crystal & space group & case & method & result \\
\hline
AlMn & No. 123 & substitutional Sb impurity at the Al site (SbAl), 1 out of 16 & PBEsol+DMFT & highest long-lived on-site d-electron moment in the paramagnetic (PM) phase 2.272 Bohr magnetons; largest instantaneous d-electron local moment 2.768 Bohr magnetons \\
ordered Hf$_{0.75}$Ti$_{0.25}$N & No. 65 & - & r²SCAN & unit cell dimension a 6.287 Å; lattice parameter b 8.915 Å; lattice parameter c 3.161 Å \\